At the r²SCAN level, YIn4N5 (I4/m) ((001) plane strained biaxially by -0.75%) shows a strain perpendicular to the (001) plane of 0.679 %.
According to PBE, PbSnSeTe (P4/mmm) ((001) plane strained biaxially by -3%) has a strain perpendicular to the (001) plane of 0.400 %.
According to PBEsol, Ga7As6Sb (I-4m2) ((001) plane strained biaxially by +0.8%) has a strain perpendicular to the (001) plane of -0.736 %.
At the r²SCAN level, gamma-TiH (P42/mmc) ((001) plane strained biaxially by -2.4%) shows a strain perpendicular to the (001) plane of 2.106 %.
According to PBEsol, RbCuAlN2 (P-4m2) ((001) plane strained biaxially by +1%) has a strain perpendicular to the (001) plane of -0.568 %.
At the PBEsol level, CdHgSe2 (P-4m2) (-1% biaxial strain in the (001) plane) shows a strain perpendicular to the (001) plane of 1.476 %.
According to LDA, GeSc2Se2Te2 (Imm2) ((001) plane strained biaxially by -3%) has a strain perpendicular to the (001) plane of 0.663 %.
At the PBE level, tetragonal ZrOS (P4/nmm) (-0.75% biaxial strain in the (001) plane) shows a strain perpendicular to the (001) plane of 0.583 %.
At the PBEsol level, Pb2HfSnO6 (P4mm) (-1% biaxial strain in the (001) plane) shows a strain perpendicular to the (001) plane of 0.876 %.
At the PBE level, CuAu-type InGaAs2 ((001) plane strained biaxially by -0.75%) shows a strain perpendicular to the (001) plane of 0.708 %.
At the r²SCAN level, HfAgGa2 (P4/mmm) ((001) plane strained biaxially by -1.5%) shows a strain perpendicular to the (001) plane of 1.361 %.
According to LDA, InTlSe2 (I4/mcm) ((001) plane strained biaxially by -0.75%) has a strain perpendicular to the (001) plane of 0.492 %.
According to PBE, KInSe2 (I-42d) ((001) plane strained biaxially by -2%) has a strain perpendicular to the (001) plane of 4.747 %.
According to PBEsol, SnSi2CGe2 (I-4m2) ((001) plane strained biaxially by -0.8%) has a strain perpendicular to the (001) plane of 0.925 %.
At the PBEsol level, TiNiSi2 (P4/mmm) ((001) plane strained biaxially by +3%) shows a strain perpendicular to the (001) plane of -2.585 %.
At the PBE level, InAlSb2 (P-4m2) ((001) plane strained biaxially by -2.25%) shows a strain perpendicular to the (001) plane of 2.178 %.
At the r²SCAN level, LaLuAl2O6 (I-42m) ((001) plane strained biaxially by +1%) shows a strain perpendicular to the (001) plane of -0.735 %.
According to PBEsol, InScN2 (P-4m2) (-1% biaxial strain in the (001) plane) has a strain perpendicular to the (001) plane of 1.437 %.
According to PBE, tetragonal PbTiO3 (P4mm) (+0.5% biaxial strain in the (001) plane) has a strain perpendicular to the (001) plane of -1.074 %.
According to PBEsol, rutile GeO2 ((001) plane strained biaxially by +1%) has a strain perpendicular to the (001) plane of -0.611 %.
According to r²SCAN, CaIn2Si2 (P4mm) (-1% biaxial strain in the (001) plane) has a strain perpendicular to the (001) plane of 0.612 %.
According to PBE, SnSiC2 (P-4m2) ((001) plane strained biaxially by +1.6%) has a strain perpendicular to the (001) plane of -1.293 %.
At the PBE level, GaAl2PAs2 (I-4m2) ((001) plane strained biaxially by +2%) shows a strain perpendicular to the (001) plane of -1.913 %.
According to PBEsol, HfO2 (P42/nmc) (-3.6% biaxial strain in the (001) plane) has a strain perpendicular to the (001) plane of 1.925 %.